Calculations on PtY3Mg3Si2 (P-62m, No. 189) with optB88-vdW (remark: doubtful: it includes the strain energy of another functional's geometry) yield an E_f of -0.8 eV/atom.
With BEEF-vdW, we obtain for LaPd2Sb (R-3m) an E_f of -0.9 eV/atom.